First-principles data

At the PBEsol+SOC level, a Lu dopant on a Ca site in calcium tungsten oxide CaWO4 [C2/c, #15] (1 in every 4 substituted) shows a total spin moment per cell of 0.961 μB and a maximum magnitude of the site-projected orbital moment of 0.005 μB.
According to GGA-PBEsol, a Pb dopant on a Pt site (next to 4 Mn, 6 Ni and 2 Pt) in intermetallic MnFePt2Ni4 [Pmm2, #25] (1 in every 8 substituted) (remark: doubtful) has a total spin moment per cell of 37.9 μB.
According to GGA-PBEsol, a Cr dopant on an Al site in 3R-AlAgO2 (1 in every 16 substituted) has a total spin moment per cell of 3 μB and a largest on-site spin moment of 2.470 μB.
At the r²SCAN level, a Br dopant on a Zn site (site 1 of 2) in beta-ZnP2 (1 in every 16 substituted) (remark: doubtful: the moment doesn't fit the electron count, so bands are partly filled on this k-mesh) shows a total spin moment per cell of 0.514 μB and a largest on-site spin moment of 0.089 μB.
According to r²SCAN, a Nb dopant on a La site in lanthanum tantalum oxide LaTaO4 [Cmc21, #36] (1 in every 4 substituted) has a total spin moment per cell of 1.915 μB and a largest on-site spin moment of 1.010 μB.
According to BEEF-vdW, a Na dopant on a Nb site in palmierite-type Nb2Ba3O8 (1 in every 4 substituted) has a total spin moment per cell of 4 μB and a largest on-site spin moment of 0.828 μB.
At the GGA-PBEsol level, H substituting for O (1-fold site) in Sn3PO4F3 [P1] (1 in 12) shows a total spin moment per cell of 1 μB and a largest on-site spin moment of 0.041 μB.
At the GGA-PBEsol level, FeZn5Mg2Se4Te4 [Cm, #8] (near configuration) shows a total spin moment per cell of 8 μB and a largest on-site spin moment of 3.269 μB.
According to GGA-PBEsol, Au substituting for Si in SiO2 [P6322] (1 in 12) has a total spin moment per cell of 3 μB and a largest on-site spin moment of 0.917 μB.
According to r2SCAN+rVV10, a Pb dopant on a Ga site in wurtz-stannite GaCd2AgS4 (1 in every 4 substituted) has a total spin moment per cell of 1 μB and a largest on-site spin moment of 0.173 μB.
At the r²SCAN level, a neutral O vacancy (2-fold site) in ordered Rb0.5Na0.5TaO3 [P4/mmm, #123] (30-site supercell) (remark: doubtful: the moment doesn't fit the electron count, so bands are partly filled on this k-mesh) shows a total spin moment per cell of 1.117 μB and a largest on-site spin moment of 0.171 μB.
At the r2SCAN+rVV10 level, a Hf dopant on a Nb site in niobium vanadium oxide NbVO5 [Pmn21, #31] (x_Hf = 25%) shows a total spin moment per cell of 1 μB and a largest on-site spin moment of 0.767 μB.